AM05 run on cubic SrF2 (Fm-3m), +2.4% biaxial strain in the (110) plane finished: energy relative to the unstrained cell = 6.475 meV/atom, mean in-plane stress, positive in tension = 2.610 GPa
LDA+U run on Eu1 Mg2 Sb2 (P-3m1), at 6 GPa finished: largest spin moment on one atom = 6.750 μB
DFT (LDA) run on Ag2ZnGeS4 (I-4), +0.75% biaxial strain in the (001) plane finished: strain normal to the (001) plane = -1.127 %
DFT-PBE run on Ba1 Hf2 O6 Sr1 (P4/mmm), +4.5% shear strain between [001] and [110] finished: calculated band gap = 3.44 eV